bare NiAl(110) surface, F atom (bonded to C) of intact adsorbed CF, adsorbed at a surface density of 1.08 × 10¹⁴ per cm² | r2SCAN+rVV10 (remark: at best metastable, as a reacted form is lower) | F–C bond length 1.38 Å | perpendicular height above the outermost heavy atom of the adsorbate-free substrate 2.3 Å